DFT results

crystal & system & method & minimum B–Ta interatomic distance [Å] \\
\hline
B substituted for one Ta atom 0.9 Å beneath the N-terminated (10-11) surface of ε-TaN & B displaced from the lattice site after relaxation & rev-vdW-DF2 & 2.35 \\
subsurface interstitial B under the Si-terminated TaSi2(10-12) surface & 1.0 B atoms/nm², most stable site up to 2.15 Å deep & rev-vdW-DF2 & 2.49 \\